Simulation summary

| crystal | symmetry | system | method | remark | result |
|---|---|---|---|---|---|
| reaction SiF3(N(CH3)2) + HF → CH3(NHCH3) + SiF4 in aqueous solution | - | 1 mol dm⁻³ in pure water, undissociated forms, no explicit solvent | DLPNO-CCSD(T)/CBS//B3LYP-D4 plus ωB97M-V/SMD solvation | checked against only a few measurements; the continuum hydrates HF too weakly | reaction free energy at 25 °C -63.5 kJ mol⁻¹ |
| amorphous Zr2Al2O7 | - | reaction Al-O + HCl → Al-Cl + H-O of one molecule with one Al-O bond, at one 1.81 Å bond picked as typical, with the attacked Al bonded to 5 O, and the leaving O to 1 Al and 2 Zr at angles of 101° and 125° to the bond | PBE0-D3(BJ) on r2SCAN+rVV10 geometries | a learned potential made the glass; the molecule falls apart with no barrier; the attacked bond doesn't fully break | calculated supercell band gap at Γ in the product state 5.55 eV |
| aqueous conversion of [Ce(C2H4NO2)2(OH)(H2O)3] (dodecahedral, doublet, ligand bound by 2 amine N and 2 carboxyl O) to [Ce(C2H4NO2)2(OH)(H2O)2] (pentagonal bipyramidal, doublet, ligand bound by 2 amine N and 2 carboxyl O) | - | balanced by liquid water; ligand, in any protonation state: glycinate | ωB97M-V/SMD//B3LYP-D4 with no outer waters | not checked against measurements | ΔG° at 25 °C -5.4 kJ mol⁻¹ |
| gas-phase reaction (C5H5)Ta(CO)4 + PH3 → Ta(PH2)(CO)4 + C5H6 | - | - | ωB97X-D3(BJ) | - | Δ‡S at 298 K and 1 bar (singlet PES, referenced to separated reactants) -151.5 J/(mol K); ZPVE term in the enthalpy barrier for the singlet channel with respect to infinitely separated reactants -3.9 kJ mol⁻¹ |
| SiHCl2 adsorbate on the Si-terminated (011) surface of PtSi (axis setting b < a < c) precovered with 15.8 Si atoms per nm² | - | cell cross-section 1.58 nm^2 | rev-vdW-DF2 | the surface itself rearranges; the layer rearranges into a higher form than its reference, and a lower one may exist; the search may have missed a lower arrangement of the layer | sum of net atomic Bader charges over the adsorbate -0.21 e; adsorption-induced work function shift Δφ 0.29 eV; upper end of the adsorbate's harmonic vibrational spectrum 2151 cm⁻¹ |
| bare, unpassivated (101) surface of the anatase polymorph of TiO2 | - | C atom (bonded to 2 H, C and Al, and to Ti of the surface) of intact adsorbed AlEt3, 0.86 nm⁻² coverage | HSE06 ΔSCF on r2SCAN+rVV10 geometries | not checked against measurements; at best metastable, as a reacted form is lower | C 1s core-level shift vs. C bonded to 2 H, C and Al in gas-phase Al(C2H5)3 -0.57 eV |
| uncovered Rh(111) surface | - | reaction NH3 → NH2* + H* (dissociative adsorption), periodic surface cell, 0.99 nm² | r2SCAN+rVV10 | r2SCAN+rVV10's magnetism here may be an artefact | zero-point vibrational energy (ZPVE) correction to the barrier height, measured from the adsorbed state -0.18 eV; ΔZPE of the transition state relative to the separated reactants -0.06 eV; zero-point vibrational energy (ZPVE) correction to the adsorption energy of the reactant before it reacts 0.11 eV; zero-point energy correction to the reaction energy from the separated reactants to the product -0.05 eV |
| a shorted capacitor of polar (Pca21) Hf0.5Zr0.5O2 (111) between Rh(111) electrodes | - | 6 cation planes thick, ordered alloy, fcc Rh strained to fit the film, abrupt single-domain model, polarization counted from cubic fluorite, with 1 O added for each outermost cation at its top interface, polarized toward the top interface, planes counted from the interface that the polarization points away from | r2SCAN+rVV10 | not checked against measurements | out-of-plane polar displacement of cations relative to anions in cation layer 1 0.17 Å; out-of-plane polar displacement of cations relative to anions in cation layer 2 0.21 Å; out-of-plane polar displacement of cations relative to anions in cation layer 3 0.20 Å; out-of-plane polar displacement of cations relative to anions in cation layer 4 0.20 Å; out-of-plane polar displacement of cations relative to anions in cation layer 5 0.20 Å; out-of-plane polar displacement of cations relative to anions in cation layer 6 0.21 Å |
| hexagonal titanium | P63/mmc | He at a vacancy trap site, He coordinated by 3 Ti | PBEsol on rescaled r2SCAN geometries | not checked against measurements | E_b of interstitial He to the vacancy (no ZPE, E_b > 0 for attraction) 1.22 eV; He–vacancy binding energy (relative to interstitial He, positive for attraction, with r2SCAN ZPE correction) 1.27 eV |
| wurtzite AlN | P63mc | Ge on Al's site next to interstitial H, charge 0, Cs symmetry, local vibrational mode: the 2nd highest of 3 | HSE06 at r2SCAN's lattice | - | vibrational frequency in the harmonic approximation 1611 cm⁻¹ |
| the reaction SiCl3N(CH3)2* → N(CH3)2* + SiCl3* on Ni/Si-terminated NiSi(010) (axes b < a < c) | - | - | r2SCAN+rVV10//rev-vdW-DF2 | not checked against measurements | reaction energy with each species adsorbed separately -1.22 eV |
| the gas-phase oxidative addition Rh(acac)(CO) + HF → RhH(acac)F(CO) | - | acac: acetylacetonate | PBE0-D3(BJ)//ωB97X-D3(BJ) | the same calculation in ωB97M-V missed its lab check on activation energies | enthalpy of activation at 298 K (singlet pathway, from separated reactants) 13.6 kJ mol⁻¹ |
| borophosphosilicate glass with three B and two P to 14 Si (modelled as Si28B6P4O75) | - | reaction P=O + H2 → P(H)-OH of one molecule with one P=O bond, at one 1.46 Å bond picked for a low transition state, with the attacked P bonded to O at 1.46, O at 1.56, O at 1.57 and O at 1.58 Å, and the double bond's O to 1 P, before the molecule comes | r2SCAN+rVV10 | the glass is a bond-switching model | Bader charge on the attacked P atom 3.74 e; Bader charge on the O atom of the double bond -1.46 e |
| OH-terminated α-cristobalite SiO2(101) with 4.9 single Si-OH groups per nm² | - | band of the scissor of CH2 bonded to C and N (mixed with the antisymmetric deformation of CH3 bonded to C; 2 modes per cell) at the reacting site after the step O-H* + SiMe3(NEt2) → O-SiMe2(NEt2)* + CH4, supercell cross-section 1.6 nm² | r2SCAN+rVV10 | the product may have lower forms | band composition (share of the assigned motion) 70 % |
| O-vacancy defect with NH added, near the a-HfO2/a-InGaZn4O7 heterointerface | - | at a depth of 0.2 Å in amorphous HfO2 from interface 1 | DFT (r2SCAN) | one site in one model; the passivant doesn't stay bonded at the defect; the defect moves or rebonds away from this site; this method missed its lab check | bond length O-H (q = +4) 0.975 Å; ν̃_harm(O-H), charge state +4 3459 cm⁻¹; anharmonic O-H stretch wavenumber, charge state +4 3165 cm⁻¹; harmonic O–²H stretching frequency, charge state +4 2518 cm⁻¹; O-D stretch frequency including anharmonicity, defect charge +4 2363 cm⁻¹ |
| the reactant complex of the gas-phase ligand exchange TaH2F3 + BH3 → TaH3F2 + BH2F | - | singlet | ωB97X-D3(BJ) | - | B-F bond distance (bond that forms during the reaction) 3.06 Å; Mayer bond order (MBO) of the B–F bond created during the reaction 0.00 |
| B on Ta's site in amorphous Ru37Ta37N26 | - | mean over sites | RPBE on r2SCAN geometries | not checked against measurements; a learned potential made the glass; some hops differ from the host atom's; only 1 site gave a value; sites were chosen for an easy hop of the host's atom | dopant–vacancy pair binding energy, adjacent Ta vacancy, positive if attractive 0.54 eV; ΔQ relative to Ta self-diffusion (ΔE_m − E_b, vacancy mechanism, E_b > 0 for attraction) -1.62 eV |
| hexagonal zinc monoxide | P63mc | Cu interstitial at the c-screw threading dislocation, Burgers vector b = [0001], ξ ∥ [0001], most stable core structure found, defect spacing of 10.4 Å along the dislocation line | DFT (r2SCAN) | this method missed its lab check in Si | defect–dislocation binding energy at E_F = E_V + 0.1 eV, positive for attraction 2.79 eV; defect–dislocation binding energy at E_F = E_V + 1.17 eV, positive for attraction 2.66 eV |
| clean cubic TaN(100) in a distorted geometry | - | Cl atom (bonded to Ta of the surface) of the adsorbed product of the step MoO2Cl2 → MoO2Cl* + Cl*, 0.65 nm⁻² coverage | PBEsol ΔSCF on r2SCAN+rVV10 geometries | its lab check passed, but had no case like this; the thin slab distorts; the surface is metastable, as it has a lower form; the program warned about the relaxation's electronic state; the slab is probably too thin, so it may be 0.4 eV off; the product may have lower forms | Cl 2p3/2 core-level binding energy relative to E_F (calibrated against one experimental peak) 198.24 eV |
| single Sn adatom at a square-microfacet (A-type) step on the Ni(111) surface | - | - | RPBE | - | step attachment energy at the ascending step edge, relative to the terrace (negative if bound to the step) -0.657 eV |
| antipolar o-HfO2 (Pbca) with Ti substituted at 12.5% of the cation sites | - | film constrained in plane to the (111) net of the polar phase, biaxially strained by +2%, own lowest-energy orientation, alloy modeled by one Hf28Ti4O64 SQS | DFT (LDA) | not checked against measurements | energy relative to the polar orthorhombic Pca2_1 film -3.7 meV per formula unit |
| zinc-blende cadmium(II) telluride | - | vacancy–H defect pair (Va_Te–H_i), charge -1, atom: Cd with 1 Cd at 2.77 Å and 3 Te at 2.94 to 3.25 Å, 2.2 Å from the defect | HSE06 ΔSCF on r2SCAN geometries | such values missed their lab check, which had only other elements | Cd 3d core-level binding energy shift from the defect-free crystal -0.63 eV |
| interstitial H in a stack of monoclinic HfO2(010) between TiN(001) electrodes with 3.7 more O per nm² | - | 5.6 Å from the electrode's outer plane at interface 1, in the monoclinic HfO2, 9.4×10¹³ per cm² | LAK | one site in one model | electrons donated by the defect to the electrode (Bader) 0.59; charge state of the H atom by Bader charge partitioning 0.62 e |
| β-gallium sesquioxide | - | Cl–Li defect pair (Cl_O–Li_Ga), charge +1, spin 1, on the Ga site with 4 O at a mean 1.84 Å and the O site with 3 Ga at a mean 1.91 Å, about Cs symmetry, nucleus: Ga with 4 O at 1.83 to 1.86 Å, 3.19 Å from the atom with the most spin, mean of 2 alike | hybrid DFT (HSE06) | the isotropic part lacks core polarization | ⁶⁹Ga principal hyperfine coupling constant (smallest in magnitude) -9.94 MHz; middle principal value of A(⁶⁹Ga) by magnitude -10.8 MHz; largest-magnitude principal value of the ⁶⁹Ga hyperfine tensor -10.9 MHz |
| reaction Al(iPr-amd)Cl2* → Al(iPr-amd)Cl* + Cl* on Al/Cu-terminated θ-CuAl2(101) | - | iPr-amd: N,N'-diisopropylacetamidinate | r2SCAN+rVV10//rev-vdW-DF2 | this method puts whole depositions too far uphill | reaction energy with each species adsorbed separately -0.41 eV |
| W_4 cluster on the clean NiAl(110) surface | - | lowest-energy flat-lying configuration | r2SCAN+rVV10 | - | minimum W-W interatomic distance in the cluster 2.41 Å; shortest bond length to surface Ni 2.50 Å; cluster charge by Bader (QTAIM) partitioning -1.16 e; net Hirshfeld spin moment of the cluster 0.0 μB; metal–support adhesion energy of the whole cluster, with the free cluster held in its adsorbed shape (positive if bound) 11.24 eV |
| C | Fd-3m | Ag on C's site, charge -1, spin 1, about C3v symmetry, nucleus: C with 4 C at 1.52 to 1.55 Å, 3.93 Å from the atom with the most spin, mean of 6 alike | r2SCAN on HSE06 geometries | - | atomic spin population (Voronoi partitioning) 0.032 electrons |
| hafnium zirconate | Pc | La–W defect pair (La_Hf–W_Hf), alloy with ordered site occupancies, energetically preferred defect structure taken separately for each charge | DD-r2SCAN | the supercell may bias an open shell's anisotropy; not checked against measurements | minimum principal component of the elastic dipole tensor for q = 0 (positive = expansive) 10.9 eV; median of the three elastic dipole tensor eigenvalues for the defect with charge 0 (positive when the crystal tends to expand) 14.0 eV; elastic dipole tensor, max. principal value (q = 0, > 0 for expansion) 18.4 eV |
| the gas-phase oxidative addition RuCl2(CO)2 + N2H4 → Ru(NH2)2Cl2(CO)2 | - | - | ωB97X-D3(BJ) | - | q(Ru) (Hirshfeld, reactant 1) 0.47 e; N-N bond length (reacting bond, second reactant) 1.42 Å; MBO(N–N) for the reacting bond in the second reactant 1.08; q_Hirshfeld(N) at the reaction site in reactant 2 -0.23 e |
| amorphous In-Ga-O with In:Ga = 1:5 | - | Ga atom (bonded to 5 O at 1.86 to 2.21 Å), pristine structure from quench run 6 | LAK on r2SCAN geometries | such values missed their lab check; a learned potential made the glass; the sign means little, as η is near 1 | ⁷¹Ga quadrupolar coupling constant C_Q -20.5 MHz |
| gas-phase protolysis MoH2Cp2 + CH3CH(CH3)OH → MoH(CH3CH(CH3)O)Cp2 + H2 | - | - | transition-state theory with Eckart tunneling on ωB97M-V//ωB97X-D3(BJ) | this method missed its lab check on rates | decadic logarithm of the fraction of reactive collisions in the infinite-pressure limit at 100 °C -37.5; decadic logarithm of the fraction of reactive collisions in the infinite-pressure limit at 200 °C -30.9; decadic logarithm of the fraction of reactive collisions in the infinite-pressure limit at 300 °C -26.5; decadic logarithm of the fraction of reactive collisions in the infinite-pressure limit at 400 °C -23.4 |
| (0001)-oriented β-Si3N4 with 6.0 NH2 and 6.0 NH surface species per nm² | - | band of the rock of CH3 bonded to Si (the higher in wavenumber of 2 such; 2 modes per cell) at the reacting site after the step N-H* + SiMe2(NMe2)2 → N-SiMe2(NMe2)* + HNMe2, supercell cross-section 1.5 nm² | DFT-PBEsol | not checked against measurements; the product may have lower forms; rough, from few k-points | integrated IR absorption intensity per cell, summed over both in-plane polarisations 280 km/mol |